Calculated properties

La₃RuTe (C2/m, monoclinic) by HSE06 → DOS near EF (about ±0.4 eV) 0.565 states/eV per atom